{"formula": "Sr2OI2", "sg": "Ibam", "case": "Te(I), 1 in 12", "xc": "TM", "computed largest energy gap near the Fermi level [eV]": 2.158, "computed ε(lowest unoccupied) − ε(highest occupied) [eV]": 0.635}